MgCo2In (Fm-3m) was studied in r2SCAN, where its enthalpy of formation equals 0.2 eV atom⁻¹.
Within PBEsol, W₂Ni (#65) is found to have an enthalpy of formation of 0.1 eV atom⁻¹.
Within PBEsol, Mg₂BiN (#166) is found to have an enthalpy of formation of -0.6 eV atom⁻¹.
Within vdW-DF-cx, Mg₂V₃O₈ (#186) (remark: doubtful: it includes the strain energy of another functional's geometry) is found to have an enthalpy of formation of -2.6 eV atom⁻¹.
Within PBEsol, Al3P2Sb (I-4m2) is found to have an enthalpy of formation of -0.4 eV atom⁻¹.
Within WC, Mg₆SeS₅ (#189) (remark: doubtful: it includes the strain energy of another functional's geometry) is found to have an enthalpy of formation of -1.4 eV atom⁻¹.
Within RPA@r2SCAN, ScRh₂PtB (#123) is found to have an enthalpy of formation of -0.8 eV atom⁻¹.
Within LDA, Pb8SSe3Te4 (R-3m) (remark: doubtful: it includes the strain energy of another functional's geometry) is found to have an enthalpy of formation of -0.4 eV atom⁻¹.
BaSr₂NiSi₂O₈ (#164) was studied in r2SCAN, where its enthalpy of formation equals -3.0 eV atom⁻¹.
Within r2SCAN, Ba2AuP (Fm-3m) is found to have an enthalpy of formation of -1.1 eV atom⁻¹.
Lu₃ScHf₂C₄ (#5) was studied in PET-MAD-S 1.6 (machine-learned potential), where its enthalpy of formation equals -0.7 eV atom⁻¹.
Within r2SCAN, NbTi2SiC4 (P3m1) is found to have an enthalpy of formation of -0.2 eV atom⁻¹.